| formula | system | theory | remark | min. C-O bond distance [angstrom] | length of the longest carbon–oxygen bond [angstrom] | length of the C-Si bond to the substrate [angstrom] | height along the surface normal, measured from the adsorbate-free slab's topmost heavy atom [angstrom] |
|---|---|---|---|---|---|---|---|
| Si(100)-(2×1), with one F on each dimer atom | C atom (in CO2; bonded to 2 O, and to Si of the surface) of reacted CO2 (inserted into a surface Si-Si bond), coverage 0.85 per nm² | r²SCAN+rVV10 | other products may be lower | 1.19 | 1.37 | 1.92 | 0.0 |